formula  case  method  remark  result
layered hexagonal (held flat) Ga0.75Sc0.25N with B on 4.17% of the cation sites  stress-free, one quasi-random Ga34Sc12B2N48 cell  r²SCAN+rVV10  -  V/N_cation 22.90 Å3; axial ratio c/a 1.391
TiSi(210) surface reaction SiH3* → SiH2* + H* (Si-terminated slab, cell edges b < c < a)  -  RPBE//rev-vdW-DF2  -  E_TS − E_IS, with the adsorbed reactant as initial state 0.25 eV
amorphous Ta2O5 with 4.7 OH/nm²  reaction O-H* + Hf(NMe2)4 → O-Hf(NMe2)3* + HNMe2 (Hf(NMe2)4 = tetrakis(dimethylamido)hafnium) at a full inhibitor layer of (dimethylamino)trimethylsilane (bound by SiMe3(NMe2) + H* → SiC3H9* + C2H7N; 3.9 per nm²), less one molecule per cell,, 1.27 nm² surface unit cell, gas-phase pressure of 10 Pa  transition-state theory on ωB97M-V//r²SCAN+rVV10  not checked against measurements; an unconfirmed saddle; one patch of a glass that a learned potential made; the slab has a lower form; with estimated vibrations  E_a(from adsorbed state, 250 °C) in the Arrhenius rate law 0.17 eV; log10(k/s⁻¹) from the adsorbed state at 250 °C 8.1; log10 k_r (reverse reaction, k_r in s⁻¹) at 250 °C 9.3; log10 of the reaction probability at 250 °C -5.7
Ge(110) with H termination away from the reaction site  reaction GeH3* → GeH* + H2(g) (elimination from an adsorbed fragment; the group's H leaves with one of its own H atoms) at two bonded surface atoms (Ge-GeH3 and Ge-H), surface supercell of 1.36 nm²  r²SCAN+rVV10  the saddle covers only part of the step; the surface rearranged as it relaxed  TS distance between the two H atoms that become bonded 1.19 Å; transition-state interatomic distance of the Ge–H bond broken in the reaction, smaller of two values 1.65 Å; transition-state interatomic distance of the Ge–H bond broken in the reaction, larger of two values 1.75 Å; lower bound on the TS imaginary frequency 943 cm^-1
[MoF4(OH)2]²⁻ anion in water  octahedral coordination, spin triplet  B3LYP-D4/C-PCM with 12 explicit outer waters  -  average first-shell Mo–F distance 2.025 Å; average Mo–OH bond length 1.957 Å; number of solute–outer water hydrogen bonds with the solute as donor 2; H-bond count with outer waters (solute as acceptor) 7
interstitial O near the interface of amorphous HfO2 on amorphous InGaZn4O7  1.2 Å into the amorphous HfO2 from interface 1, bonded to 2 O at charge +2, bonded to 2 Hf + 1 Zn at charge -2  HISS  one site in one model; the defect moves or rebonds away from this site; the same calculation in HSE06 missed its lab check  Hubbard U of the defect level, U_eff, with q = 0 as the middle charge state 2.08 eV
single W atom adsorbed on Cu(100)  -  transition-state theory on RPBE with r²SCAN+rVV10's prefactor  the same calculation in r2SCAN+rVV10 missed its lab check on barriers; functionals disagree on its spin; the prefactor is assumed, and may be tenfold off  surface exchange rate per path for the adatom at 25 °C 8400 s⁻¹; surface exchange rate per path for the adatom at 100 °C 420000 s⁻¹; surface exchange rate per path for the adatom at 250 °C 3.7e+07 s⁻¹; surface exchange rate per path for the adatom at 400 °C 4.3e+08 s⁻¹
amorphous InGaZnO4  O atom (bonded to 2 In and 1 Zn; 3.22 Å from the defect) at an O vacancy holding one H (charge +1; as H on metal; the missing O was bonded to 2 In, 1 Ga and 1 Zn; nearest metals Ga at 1.7 Å, In at 2.4 Å, Zn at 2.6 Å, In at 2.8 Å and Zn at 3.2 Å)  HSE06 on r²SCAN geometries  such values missed their lab check; a learned potential made the glass  NQCC C_Q for ¹⁷O 6.05 MHz